DFT results

superlattice of alternating rutile TiO2 and ZrO2 layers in the (001) orientation, 3 and 1 cation planes in turn, stress-free, space group Imma, the ideal rutile cell's axes a ≤ b, single domain at 0 K and fixed strain by DFT (LDA) (remark: the same calculation in r2SCAN+rVV10 missed its lab check; undoped rutile TiO2 comes out much too soft) => mean static relative permittivity 107, static permittivity ε⊥ perpendicular to the layers 192, εs along a 64.2, static dielectric constant along b 64.2, static permittivity parallel to the c axis 192
rock-salt magnesium monoxide, migration of the gallium interstitial, path: the lowest for long-range travel, charge +3 by DFT-r2SCAN (remark: a rival form or path lies close; not checked against measurements) => pressure derivative of the migration barrier, dE_m/dP 0.7 Å3, biaxial strain sensitivity of the activation energy for migration, (001) plane, tension positive, signed minimum over orientations -321 meV/%, highest slope of migration energy vs. tensile biaxial strain in the (001) plane among hop orientations 146 meV/%, lowest (signed) strain coefficient of the migration energy among orientations, under uniaxial tension along [110] -160 meV/%, maximum strain derivative of the migration barrier over orientations, uniaxial stress along [110] (tensile strain positive) 69 meV/%
rearranged form of bare C54-TiSi2(001), after adsorbing 7.7 H per nm², reaction H(g) → H(surface), simulation cell with a 1.57 nm² cross-section parallel to the surface by RPBE//r2SCAN+rVV10 (remark: not checked against measurements; a rebuilt layer, which a real surface needn't reach) => average reaction energy from zero to this coverage -2.32 eV
Pb substituting for Cu at the Σ5 (210)[001] symmetric tilt grain boundary in fcc Cu, one Pb atom per 0.14 nm² of boundary, pulled along its normal at 0 K with the lateral lattice held, 30-site bicrystal 3.6 Å across at its narrowest with boundaries 12 Å apart, strain counted from the clean bicrystal's length, tension positive by DFT-r2SCAN (remark: not fully relaxed) => normal stress at 21% strain 5.8 GPa
two-atom system of uncharged Ne and Au in free space, pair energy minus the sum of the isolated-atom energies, lowest state found by scalar-relativistic PBE0 (remark: not checked against measurements) => pair potential V(r) at r = 0.25 Å 7579.9 eV, pair potential V(r) at r = 0.3 Å 4854.5 eV, pair potential V(r) at r = 0.35 Å 3259.7 eV, pair potential V(r) at r = 0.4 Å 2278.6 eV, pair potential V(r) at r = 0.45 Å 1635.1 eV, pair potential V(r) at r = 0.5 Å 1192.0 eV
CH3F on Si-terminated NbSi2(10-12) by optB88-vdW//rev-vdW-DF2 (remark: the same calculation in rev-vdW-DF2 missed its lab check) => Ead (negative = bound) -0.26 eV, reaction energy to form it from the gases CH4, HF and H2 0.81 eV
Rh_6 cluster supported on a MoSe2 monolayer, before reaction with the surface by rev-vdW-DF2 (remark: the same calculation in r2SCAN+rVV10 missed its lab check; the flat form isn't level) => energy of the heaped or upright form less the flat-lying form -1.04 eV
cubic rocksalt (B1) Zn0.67Mg0.33O with 8.33% beryllium substitution on the cation sublattice, stress-free, Zn28Mg16Be4O48 SQS supercell, one configuration by r2SCAN+rVV10 => average Bader charge of Zn 1.32 e, average Bader charge of Mg 1.75 e, average Bader charge of Be 1.76 e, average Bader charge of O -1.50 e
NbVP (Pnma), r2SCAN structure, axes b < a < c by LAK + Boltzmann transport with a constant mean free path (remark: not checked against measurements) => transverse orbital magnetoresistance Δρ/ρ at Bλ = 100 T nm (averaged over three axes) 2.7 %, transverse orbital magnetoresistance Δρ/ρ at Bλ = 1000 T nm (averaged over three axes) 59 %, longitudinal orbital magnetoresistance Δρ/ρ at Bℓ = 100 T nm, averaged over three axes 1.4 %, longitudinal orbital magnetoresistance Δρ/ρ at Bℓ = 1000 T nm, averaged over three axes 27 %
the reaction 14/3 RhAl(s) + [RhCl(PF3)2]2(g) → 2/3 AlCl3(s) + 4 AlF3(s) + 28/9 Rh2P(s) + 4/9 RhP2(s) by RPBE//rev-vdW-DF2 (remark: this method missed its lab check, putting depositions too far uphill) => ΔE_elec of reaction -14.95 eV, free energy of reaction, ΔGr, at 200 °C and a partial pressure of 1 bar for each gas -13.13 eV, free energy of reaction, ΔGr, at 300 °C and a partial pressure of 1 bar for each gas -12.75 eV, free energy of reaction, ΔGr, at 400 °C and a partial pressure of 1 bar for each gas -12.37 eV
Cu2Sb (dicopper antimonide) (P4/nmm), cell and coordinates from the r²SCAN meta-GGA by LAK + Boltzmann transport with a constant mean free path (remark: not checked against measurements) => transverse orbital magnetoresistance Δρ/ρ at Bλ = 100 T nm (averaged over three axes) 1.1 %, transverse orbital magnetoresistance Δρ/ρ at Bλ = 1000 T nm (averaged over three axes) 32 %, longitudinal orbital magnetoresistance Δρ/ρ at Bℓ = 100 T nm, averaged over three axes 0.43 %, longitudinal orbital magnetoresistance Δρ/ρ at Bℓ = 1000 T nm, averaged over three axes 12 %
the gas-phase ligand exchange SiBr4 + Al(CH3)3 → SiBr3CH3 + Al(CH3)2Br by ωB97M-V//ωB97X-D3(BJ) (remark: not checked against measurements) => ΔH_rxn at 298 K -110.9 kJ mol⁻¹, ΔGr at 1 bar and 100 °C -116.7 kJ mol⁻¹, ΔGr at 1 bar and 200 °C -118.8 kJ mol⁻¹, ΔGr at 1 bar and 300 °C -121.0 kJ mol⁻¹, ΔGr at 1 bar and 400 °C -123.2 kJ mol⁻¹
gaseous Sb(iPr)Cl2, name: dichloro(isopropyl)antimony by ωB97X-D3(BJ) => ZPE correction 2.628 eV
Si DB backed by three N atoms near the interface of Si3N4 with the polar faces of Al0.25Ga0.75N, 1.0 Å into the amorphous Si3N4 from interface 2, the N face, (000-1), of Al0.25Ga0.75N against Si3N4, total charge 0, reaction: Si• + HF → Si-F + H by r2SCAN+rVV10 (remark: one path at one site in one model; the released atom ends up bonded, not free; not checked against measurements) => total-energy change from separated reactants to separated products -0.85 eV
elementary step N(CH3)3* → CH3N(CH2)CH3* + H* at the Al/Sc-terminated (111) surface of Al3Sc by rev-vdW-DF2 (remark: not checked against measurements) => energy of reaction with all species adsorbed separately -0.01 eV
Al4Ca (I4/mmm), Ca vacancy by DFT-r2SCAN (remark: this method missed its lab check on diffusion in compounds; a lower path may exist) => migration barrier in the basal plane 2.95 eV, Q⊥c (formation plus migration), stoichiometric crystal at 300 °C 3.59 eV